Computed values

Task: estimate the PBEsol+DMFT result for V6O (space group P-31m) (in the unit cell of Fe6O).
Answer: theoretical E_gap 0.00 eV